Calculated properties

compound	space group	method	result
Cu₂ZnAlSe₄	I4̄2m, tetragonal	r2SCAN	C11 87.9 GPa; C12 61.5 GPa; C13 59.9 GPa; C33 94.1 GPa; C44 35.3 GPa; C66 26.9 GPa
BaSnOTe	Pnma, orthorhombic	r2SCAN+rVV10	C11 37.3 GPa; C12 26.8 GPa; C13 33.6 GPa; C22 68.7 GPa; C23 25.7 GPa; C33 60.1 GPa
La₂Ir₄Sn₃Ge	P4̄m2, tetragonal	r2SCAN	C11 190 GPa; C12 110 GPa; C13 116 GPa; C33 208 GPa; C44 39.3 GPa; C66 34.2 GPa
C9H16B9NO	P-1	r2SCAN+rVV10	C44 4.8 GPa; C55 6.4 GPa; C66 7.3 GPa; C14 1.0 GPa; C15 -0.9 GPa; C16 -3.9 GPa
Mg₅AgIn₆	Immm, orthorhombic	r2SCAN	C11 85.1 GPa; C12 33.8 GPa; C13 32.3 GPa; C22 85.9 GPa; C23 34.3 GPa; C33 84.7 GPa
CoTi₃Sn₂(PO₄)₆	P1, triclinic	r2SCAN+U	C45 -0.4 GPa; C46 -4.0 GPa; C56 4.3 GPa
Ni₂ZnB	C2/m, monoclinic	r2SCAN	C11 354 GPa; C12 156 GPa; C13 113 GPa; C22 223 GPa; C23 174 GPa; C33 283 GPa
BaGaSb₃	Cc, monoclinic	r2SCAN+rVV10	C11 34.5 GPa; C12 28.4 GPa; C13 28.0 GPa; C22 46.0 GPa; C23 18.1 GPa; C33 68.7 GPa
Cu₂CdSiSe₂S₂	Fmm2, orthorhombic	r2SCAN	C11 118 GPa; C12 42.0 GPa; C13 62.4 GPa; C22 130 GPa; C23 58.2 GPa; C33 91.1 GPa
Sr₃MgIn	Cmcm, orthorhombic	r2SCAN	C11 45.7 GPa; C12 14.8 GPa; C13 3.4 GPa; C22 29.2 GPa; C23 14.2 GPa; C33 44.9 GPa
ZnAlON	Pca21	r2SCAN	C44 55.8 GPa; C55 61.4 GPa; C66 64.6 GPa
Cs₃RhCl₆	C2/m, monoclinic	r2SCAN+rVV10	C44 8.5 GPa; C55 12.8 GPa; C66 3.3 GPa; C15 7.3 GPa; C25 -7.2 GPa; C35 -4.0 GPa
ZrWB2	Amm2	r2SCAN	C44 221 GPa; C55 198 GPa; C66 231 GPa
CuAlZrS₄	Imma, orthorhombic	r2SCAN	C11 154 GPa; C12 45.2 GPa; C13 74.9 GPa; C22 165 GPa; C23 64.6 GPa; C33 120 GPa
K2Co(SO4)2·6H2O	P21/c	r2SCAN+U	C11 39.6 GPa; C12 21.9 GPa; C13 21.8 GPa; C22 45.0 GPa; C23 16.8 GPa; C33 46.3 GPa
Sc₃Ni₂Ga₉	Immm, orthorhombic	r2SCAN	C44 73.6 GPa; C55 81.6 GPa; C66 37.2 GPa